Computed values

* amorphous mixed oxide of indium, gallium and zinc in the atomic proportions 5:1:3, O atom (bonded to 2 In and 2 Zn; 3.31 Å from the defect) at interstitial H (charge -1; as H on metal; nearest metals In at 1.8 Å, Zn at 1.9 Å, In at 2.7 Å, Zn at 2.8 Å and Zn at 3.6 Å): HSE06 on r2SCAN geometries (remark: such values missed their lab check; a learned potential made the glass; usually not the lowest form at this charge) quadrupole coupling C_Q of ¹⁷O -1.76 MHz
* free-standing (100) slab of polar orthorhombic (Pca21) ZrO₂ with 6 cation layers, polar axis: c, surface substitution: one O by 2 Cl, substitutions per face: 1, cell area: 26 Å²: r2SCAN+rVV10 (remark: not checked against measurements) mean bond length in cation layer 1 (counted from the surface, mean of both faces) 2.160 Å, mean bond length in cation layer 2 (counted from the surface, mean of both faces) 2.156 Å, mean bond length in cation layer 3 (counted from the surface, mean of both faces) 2.149 Å
* amorphous In-Ga oxide (In:Ga = 1:5), O atom (bonded to 3 Ga; 3.28 Å from the defect) at interstitial H (charge -1; as a hydroxyl; nearest metals Ga at 2.6 Å, Ga at 2.6 Å, Ga at 2.7 Å, Ga at 2.8 Å and Ga at 2.8 Å): r2SCAN (remark: such values missed their lab check; a learned potential made the glass; metals trap two of the electrons, and in HSE06 such forms are almost never as stable as charge +1; includes a lasting rearrangement of the glass) quadrupole coupling C_Q of ¹⁷O 4.33 MHz, field-gradient asymmetry η 0.23
* hydroxylated monoclinic HfO₂(1̄11) surface (2.3 terminal OH/nm², 2.3 bridging OH/nm²), O atom (in Cl3MoO; bonded to Mo) of the adsorbed product of the step O-H* + MoOCl4 → O-MoOCl3* + HCl, adsorbate coverage of 0.76 per nm²: r2SCAN ΔSCF on r2SCAN+rVV10 geometries (remark: not checked against measurements; the product may have lower forms; less sure, as electrons probably drifted into a level that the hole pulls down) core-level O 1s binding-energy shift (relative to O bonded to Mo in gaseous MoOCl4) -3.00 eV, final-state (screening) part of the O 1s shift (relative to O bonded to Mo in gaseous MoOCl4) -1.13 eV
* anatase TiO2 with 1 Mg for Ti and 1 interstitial Mg in 8 formula units, lowest arrangement found, stress-free, space group P1, the ideal anatase cell's axes a ≤ b: LDA (remark: the same calculation in r2SCAN+rVV10 missed its lab check; the cell is polar, so this may be a frozen ferroelectric's response) soft-mode frequency along a 238 cm-1, soft-mode frequency along b 161 cm-1, soft-mode frequency along c 379 cm-1, soft-mode share of the ionic permittivity along a 0.14, soft-mode share of the ionic permittivity along b 0.15, soft-mode share of the ionic permittivity along c 0.12
* gas-phase reaction SiMe3(NMe2) + HF → SiMe3F + HNMe2: ωB97M-V//PBE0-D3(BJ) (remark: not checked against measurements) reaction enthalpy at 298 K -95.1 kJ/mol, Gibbs energy of reaction at 298 K and 1 bar -101 kJ/mol, Gibbs energy of reaction at 500 K and 1 bar -105 kJ/mol, Gibbs energy of reaction at 700 K and 1 bar -109 kJ/mol
* pristine NiSi(010) in the Pnma setting with b as the smallest lattice parameter, Cl atom (in Cl3Ta; bonded to Ta) of reacted TaCl5 (split into Cl3Ta (on Ni and Si) and 2 × Cl (on Si)), adsorbate coverage of 0.89 per nm²: r2SCAN ΔSCF on r2SCAN+rVV10 geometries (remark: not checked against measurements; the thin slab distorts; the surface is metastable, as it has a lower form; other products may be lower) core-level Cl 2p3/2 binding-energy shift (relative to Cl bonded to Ta in gaseous TaCl5, the mean over its unlike such atoms, after adding the adsorbate-free surface's work function) -2.49 eV, initial-state part of the Cl 2p3/2 shift (relative to Cl bonded to Ta in gaseous TaCl5, the mean over its unlike such atoms, after adding the adsorbate-free surface's work function) -0.38 eV, final-state (screening) part of the Cl 2p3/2 shift (relative to Cl bonded to Ta in gaseous TaCl5, the mean over its unlike such atoms, after adding the adsorbate-free surface's work function) -2.11 eV
* amorphous In-Ga-Zn oxide (In:Ga:Zn = 2:1:1), In atom (neighbours O at 2.14, 2.18, 2.19, 2.20, 2.27 and 2.29 Å; nearest metal Ga at 3.02 Å; 3.91 Å from the defect) at an O vacancy (charge +1; the missing O was bonded to 2 In and 1 Ga; nearest metals In at 1.9 Å, Ga at 2.2 Å, In at 2.2 Å, Zn at 3.8 Å and In at 3.9 Å): HSE06 on r2SCAN geometries (remark: not checked against measurements; a learned potential made the glass; this method's Ga and In couplings were 30 to 70% too small in two measured radicals; the isotropic part lacks core polarization; this form is never the stable one in HSE06) isotropic ¹¹⁵In hyperfine coupling -17.5 MHz, principal ¹¹⁵In hyperfine value (smallest in size) -17.2 MHz, principal ¹¹⁵In hyperfine value (middle in size) -17.5 MHz, principal ¹¹⁵In hyperfine value (largest in size) -17.7 MHz
* V–Ag pair (neutral atoms, isolated), pair energy minus the sum of the isolated-atom energies, lowest state found: scalar-relativistic CCSD(T) (remark: not checked against measurements) interaction energy (0.3 Å apart) 7173.5 eV, interaction energy (0.35 Å apart) 4819.9 eV, interaction energy (0.4 Å apart) 3369.2 eV, interaction energy (0.45 Å apart) 2425.1 eV, interaction energy (0.5 Å apart) 1793.6 eV, interaction energy (0.6 Å apart) 1008.1 eV
* amorphous mixed oxide of indium, gallium and zinc in the atomic proportions 2:2:1, Zn atom (bonded to 4 O at 1.86 to 2.19 Å), pristine structure from quench run 1: r2SCAN (remark: such values missed their lab check; a learned potential made the glass) quadrupole coupling C_Q of ⁶⁷Zn 37.9 MHz, field-gradient asymmetry η 0.50
* zinc-blende aluminum monophosphide (F4̄3m, no. 216), fluorine substituting for phosphorus (FP): G0W0 from r2SCAN + r2SCAN relaxation energies (remark: a charge may not be stable; not converged with the cell's size; not checked against measurements) transition level above valence band (+2/+1) 1.43 eV, transition level above valence band (+1/0) 1.30 eV
* amorphous mixed oxide of indium, gallium and zinc in the atomic proportions 1:1:2, Ga atom (bonded to 5 O at 1.93 to 1.99 Å), pristine structure from quench run 6: r2SCAN with semicore states (remark: such values missed their lab check; a learned potential made the glass) quadrupole coupling C_Q of ⁷¹Ga 12.8 MHz
* single H2O inserted as an intact molecule or an OH pair into a low-density (4.75 g/cm³) a-InGaZnO₄ model, at a site beside a void where it rests at charge 0 as two hydroxyls, with O bonded to Zn at 2.08 Å, In at 2.22 Å, Zn at 2.23 Å, and O bonded to Zn at 2.01 Å, In at 2.36 Å, In at 2.37 Å: DD-PBE0 (remark: a learned potential made the glass; not checked against measurements, and a related check on crystals missed; one site in one model) energy as two hydroxyls less that as the whole molecule -0.53 eV
* amorphous TiO₂ film surface with an areal OH density of 4.1/nm², MoCl5 adsorbed on a full inhibitor layer of (dimethylamino)trimethylsilane (bound by SiMe3(NMe2) + H* → SiC3H9* + C2H7N; 3.4 per nm²), less one molecule per cell,, lateral cell area: 1.46 nm²: transition-state theory on optB88-vdW//r2SCAN+rVV10 (remark: not checked against measurements; one patch of a glass that a learned potential made; with estimated vibrations) Arrhenius activation energy of molecular desorption (400 °C) 0.94 eV, log10 of the rate constant of molecular desorption in s⁻¹ (250 °C) 9.5, log10 of the rate constant of molecular desorption in s⁻¹ (400 °C) 11.5, log10 of the rate constant of molecular desorption in s⁻¹ (550 °C) 12.8
* a-Ga-Zn-O (cation ratio Ga:Zn = 1:2), O atom (bonded to 1 Ga and 3 Zn; 2.68 Å from the defect) at an O vacancy (charge 0; the missing O was bonded to 1 Ga and 2 Zn; nearest metals Zn at 1.4 Å, Ga at 1.5 Å, Zn at 2.2 Å, Ga at 3.2 Å and Ga at 3.5 Å): r2SCAN (remark: not checked against measurements; a learned potential made the glass; with the core hole its sign may differ) initial-state O 1s binding-energy shift (relative to its element's mean in the defect-free film) 0.22 eV, initial-state O 1s binding-energy shift (relative to the same atom without the defect) 0.21 eV
* hexagonal close-packed elemental sodium, relaxed using the r2SCAN functional: LAK ballistic conductance per area (across the (0001) plane) 0.526 ×10¹⁵ S/m², ballistic conductance per area (across the (10-10) plane) 0.525 ×10¹⁵ S/m², ballistic conductance per area (across the (11-20) plane) 0.525 ×10¹⁵ S/m², ballistic conductance per area (across the (10-11) plane) 0.524 ×10¹⁵ S/m²